Simulation summary

Crystal; Symmetry; Method; Result
barium copper uranium sulfide (BaCuUS4); No. 11; r2SCAN; "n(Ba 5p) per atom summed over filled states 6.0; normalized first moment of the occupied Ba 5p projected density of states about E_F -12.94 eV; n(Cu 3d) per atom summed over filled states 9.6; normalized first moment of the occupied Cu 3d projected density of states about E_F -2.74 eV; n(U 6d) per atom summed over filled states 2.4; n(U 5f) per atom summed over filled states 2.9"
ruthenium iridium fluoride (RuIrF6); No. 149; r2SCAN; "n(Ru 4d) per atom summed over filled states 6.1; occupied Ru 4d band center relative to the valence band maximum -2.26 eV; n(Ir 5d) per atom summed over filled states 6.9; occupied Ir 5d band center relative to the valence band maximum -2.37 eV; n(F 2p) per atom summed over filled states 5.5; occupied F 2p band center relative to the valence band maximum -5.91 eV"
CoSb2F12; No. 2; r²SCAN+U+rVV10; "n(Co 3d) per atom summed over filled states 7.1; occupied Co 3d band center relative to the valence band maximum -1.98 eV; n(Sb 5s) per atom summed over filled states 0.6; occupied Sb 5s band center relative to the valence band maximum -8.61 eV; n(Sb 5p) per atom summed over filled states 0.8; occupied Sb 5p band center relative to the valence band maximum -5.22 eV"
ThTiPt4Al2 intermetallic; No. 166; r2SCAN; "n(Pt 5d) per atom summed over filled states 8.9; normalized first moment of the occupied Pt 5d projected density of states about E_F -4.27 eV; n(Al 3p) per atom summed over filled states 2.3; normalized first moment of the occupied Al 3p projected density of states about E_F -4.09 eV"
C44H24N4; P-1; r²SCAN+rVV10; "n(C 2p) per atom summed over filled states 2.7; occupied C 2p band center relative to the valence band maximum -5.29 eV; n(H 1s) per atom summed over filled states 0.7; occupied H 1s band center relative to the valence band maximum -6.23 eV; n(N 2p) per atom summed over filled states 3.5; occupied N 2p band center relative to the valence band maximum -4.14 eV"
NOClF4; I4cm; r²SCAN+rVV10; "n(F 2p) per atom summed over filled states 5.4; occupied F 2p band center relative to the valence band maximum -2.61 eV"
Zr6MnCu; I4/mmm; r2SCAN; "n(Zr 4d) per atom summed over filled states 3.2; normalized first moment of the occupied Zr 4d projected density of states about E_F -1.52 eV; n(Mn 3d) per atom summed over filled states 5.7; normalized first moment of the occupied Mn 3d projected density of states about E_F -2.62 eV; n(Cu 3d) per atom summed over filled states 9.6; normalized first moment of the occupied Cu 3d projected density of states about E_F -3.41 eV"
barium nickel fluoride (BaNiF6); No. 166; r²SCAN+U; "n(Ba 5p) per atom summed over filled states 6.0; occupied Ba 5p band center relative to the valence band maximum -8.80 eV; n(Ni 3d) per atom summed over filled states 7.7; occupied Ni 3d band center relative to the valence band maximum -3.44 eV; n(F 2p) per atom summed over filled states 5.6; occupied F 2p band center relative to the valence band maximum -1.69 eV"
Pa2O4F; R-3m; r2SCAN; "n(F 2p) per atom summed over filled states 5.4; normalized first moment of the occupied F 2p projected density of states about E_F -7.03 eV"
C8H16FeN4Na2O4S2; No. 14; r²SCAN+rVV10; "n(N 2p) per atom summed over filled states 3.7; occupied N 2p band center relative to the valence band maximum -3.00 eV; n(H 1s) per atom summed over filled states 0.6; occupied H 1s band center relative to the valence band maximum -6.07 eV; n(S 3p) per atom summed over filled states 2.5; occupied S 3p band center relative to the valence band maximum -6.20 eV"
DyBi2O4I; No. 123; r2SCAN; "n(Dy 5d) per atom summed over filled states 1.1; occupied Dy 5d band center relative to the valence band maximum -3.36 eV; n(Bi 6s) per atom summed over filled states 1.7; occupied Bi 6s band center relative to the valence band maximum -8.68 eV; n(Bi 6p) per atom summed over filled states 1.5; occupied Bi 6p band center relative to the valence band maximum -3.76 eV"
RhPd5Pt4; C2/m; r2SCAN; "n(Rh 4d) per atom summed over filled states 8.1; normalized first moment of the occupied Rh 4d projected density of states about E_F -2.72 eV; n(Pd 4d) per atom summed over filled states 9.2; normalized first moment of the occupied Pd 4d projected density of states about E_F -2.70 eV; n(Pt 5d) per atom summed over filled states 8.9; normalized first moment of the occupied Pt 5d projected density of states about E_F -3.32 eV"
thallium actinium silver sulfide (TlAc2AgS4); No. 63; r²SCAN+rVV10; "n(Ac 5f) per atom summed over filled states 0.5; occupied Ac 5f band center relative to the valence band maximum -2.66 eV; n(S 3p) per atom summed over filled states 4.7; occupied S 3p band center relative to the valence band maximum -1.97 eV"
La2AgAu3; Imm2; r2SCAN; "n(La 5d) per atom summed over filled states 2.2; normalized first moment of the occupied La 5d projected density of states about E_F -2.62 eV; n(La 4f) per atom summed over filled states 0.2; normalized first moment of the occupied La 4f projected density of states about E_F -2.52 eV; n(Ag 4d) per atom summed over filled states 9.8; normalized first moment of the occupied Ag 4d projected density of states about E_F -5.12 eV"
Ta4GaC2As; No. 187; r2SCAN; "n(Ta 5d) per atom summed over filled states 3.9; normalized first moment of the occupied Ta 5d projected density of states about E_F -3.90 eV; n(Ga 4s) per atom summed over filled states 1.2; normalized first moment of the occupied Ga 4s projected density of states about E_F -6.85 eV; n(Ga 4p) per atom summed over filled states 2.2; normalized first moment of the occupied Ga 4p projected density of states about E_F -3.25 eV"
V7Ir intermetallic; No. 139; r2SCAN; "n(V 3d) per atom summed over filled states 4.0; normalized first moment of the occupied V 3d projected density of states about E_F -1.47 eV; n(Ir 5d) per atom summed over filled states 7.8; normalized first moment of the occupied Ir 5d projected density of states about E_F -4.02 eV"